Computed values

Cd₂OS [I-42d], substitutional P on the S site, doped with 12.5% phosphorus | WC | theoretical gap between the highest occupied and lowest unoccupied levels 0.000 eV
UIrGa5 [P4/mmm] | DFT (r2SCAN) | theoretical gap between the highest occupied and lowest unoccupied levels 0.000 eV
hexagonal zinc indium sulfide [P-3m1], substitutional Cl on the S site (site 1 of 4), 1-in-24 replacement | rVV10 | theoretical gap between the highest occupied and lowest unoccupied levels 0.000 eV
YMnAlS4 [Imma], Ge substituting for Al, 1 in 4 | r2SCAN+rVV10 (remark: not the ground state; doubtful: the moment doesn't fit the electron count, so bands are partly filled on this k-mesh) | theoretical gap between the highest occupied and lowest unoccupied levels 0.000 eV
In2SbBi [I-42d], neutral In vacancy, 32-atom cell | hybrid DFT (HSE06) | theoretical gap between the highest occupied and lowest unoccupied levels 0.000 eV
tungsten sulfoselenide (WSeS) [P-6m2], neutral W-site vacancy (next to 6 Se), cell size N_atoms = 24 | r2SCAN+rVV10 (remark: doubtful: the moment doesn't fit the electron count, so bands are partly filled on this k-mesh) | theoretical gap between the highest occupied and lowest unoccupied levels 0.000 eV
hexagonal tungsten disilicide [P6₂22], substitutional La on the W site, 1-in-9 replacement | DFT-PBEsol | theoretical gap between the highest occupied and lowest unoccupied levels 0.000 eV
In₅GaNAs₅ [P1] | HISS | theoretical gap between the highest occupied and lowest unoccupied levels 0.073 eV
cadmium indate (CdIn₂O₄) [I4₁/amd], substitutional Cr on the In site, 1-in-8 replacement | hybrid DFT (HSE06) | theoretical gap between the highest occupied and lowest unoccupied levels 2.205 eV | total magnetic moment per cell 3 μ_B | maximum atom-resolved spin moment 2.665 μ_B
cadmium germanium nitride (CdGeN₂) [I-42d], substitutional Ag on the Cd site, doped with 10% silver | hybrid DFT (HSE06) | theoretical gap between the highest occupied and lowest unoccupied levels 1.048 eV | total magnetic moment per cell 1 μ_B | maximum atom-resolved spin moment 0.316 μ_B
scandium nickel iodide (Sc₇NiI₁₂) [R-3] | B1WC | theoretical gap between the highest occupied and lowest unoccupied levels 1.086 eV | maximum atom-resolved spin moment 0.589 μ_B
HCuTlSeO5 [P21/m], Pb substituting for Tl, 1 in 4 | rVV10 (remark: not the ground state) | theoretical gap between the highest occupied and lowest unoccupied levels 0.000 eV
Th2S3-type titanium(III) oxide, substitutional Hf on the Ti site (site 2 of 2), doped with 12.5% hafnium | hybrid DFT (HSE06) (remark: doubtful) | theoretical gap between the highest occupied and lowest unoccupied levels 0.801 eV
calcium magnesium phosphide (CaMgP) [I4/mmm], neutral Ca-site vacancy, cell size N_atoms = 30 | DFT (LDA) | theoretical gap between the highest occupied and lowest unoccupied levels 0.000 eV
Hg₇SeTe₆ [Cm], neutral Te-site vacancy (site 1 of 6), cell size N_atoms = 42 | vdW-DF3-opt2 | theoretical gap between the highest occupied and lowest unoccupied levels 0.000 eV
In₂Ga₂AsSb₃ [Amm2], substitutional Sn on the Ga site (next to 4 Sb), doped with 12.5% tin | r2SCAN+D3(BJ)-ATM | theoretical gap between the highest occupied and lowest unoccupied levels 0.000 eV
In₇P₆Sb [R3m], neutral native P interstitial, cell size N_atoms = 42 | r2SCAN+D3(BJ)-ATM | theoretical gap between the highest occupied and lowest unoccupied levels 0.000 eV
beryllium arsenide (BeAs₂) [C2/c], substitutional Pb on the As site (site 2 of 5), 1-in-16 replacement | DFT-PBEsol | theoretical gap between the highest occupied and lowest unoccupied levels 0.000 eV
CrPO₅ [Cc], neutral O-site vacancy (site 2 of 5), cell size N_atoms = 28 | hybrid DFT (HSE06) | theoretical gap between the highest occupied and lowest unoccupied levels 1.694 eV | total magnetic moment per cell 6 μ_B | maximum atom-resolved spin moment 2.474 μ_B
SbS [P-3m1], substitutional Si on the Sb site (site 2 of 3), 1-in-24 replacement | r2SCAN+D3(BJ) | theoretical gap between the highest occupied and lowest unoccupied levels 0.000 eV
Sr₂MnAsO₆ [I4/m], substitutional Br on the O site (site 1 of 2), 1-in-24 replacement | WC (remark: doubtful: the moment doesn't fit the electron count, so bands are partly filled on this k-mesh) | theoretical gap between the highest occupied and lowest unoccupied levels 0.000 eV
manganese platinum selenide (MnPtSe₄) [C2/m] | vdW-DF2 (remark: not the ground state; doubtful: the moment doesn't fit the electron count, so bands are partly filled on this k-mesh) | theoretical gap between the highest occupied and lowest unoccupied levels 0.000 eV
Ca2Ti3O8 [C2/m], Sc substituting for Ca, 1 in 8 | r2SCAN0 | theoretical gap between the highest occupied and lowest unoccupied levels 0.000 eV
Al₂BAs₃ [I-4m2], neutral Al-site vacancy, cell size N_atoms = 30 | hybrid DFT (HSE06) | theoretical gap between the highest occupied and lowest unoccupied levels 0.000 eV
Pt₄S₂Se₃Te₃, nanosheet | rev-vdW-DF2 | theoretical gap between the highest occupied and lowest unoccupied levels 0.035 eV
orthorhombic magnesium silicon nitride [Pna2₁], substitutional Rh on the Mg site, 1-in-8 replacement | DFT-PBEsol | theoretical gap between the highest occupied and lowest unoccupied levels 0.512 eV
Ga2Al5N7 [R3m], C substituting for N (site 1 of 7), 14.3% C | hybrid DFT (HSE06) | theoretical gap between the highest occupied and lowest unoccupied levels 0.000 eV
Hg₂Zn₂SeTe₃ [Pm] | TM | theoretical gap between the highest occupied and lowest unoccupied levels 0.000 eV
ScCuZrSe4 [Imma], Hf substituting for Sc, 1 in 4 | OFR2 | theoretical gap between the highest occupied and lowest unoccupied levels 0.000 eV
In₇N₂P₃As₂ [P1], substitutional Si on the P site (site 1 of 3), 1-in-6 replacement | rev-vdW-DF2 | theoretical gap between the highest occupied and lowest unoccupied levels 0.000 eV
TiSnPt2S8 [P3m1], neutral Pt vacancy (site 1 of 2), 36-atom cell | DFT (r2SCAN) (remark: doubtful: the moment doesn't fit the electron count, so bands are partly filled on this k-mesh) | theoretical gap between the highest occupied and lowest unoccupied levels 0.000 eV
ZrSn3S7Se [P1], neutral S vacancy (site 6 of 7), 24-atom cell | SCAN+rVV10 | theoretical gap between the highest occupied and lowest unoccupied levels 0.000 eV